First-principles data

1. WRh3 [P63/mmc]: r2SCAN+rVV10 (remark: doubtful) N(E) within ~0.2 eV of E_F 0.723 states/eV per atom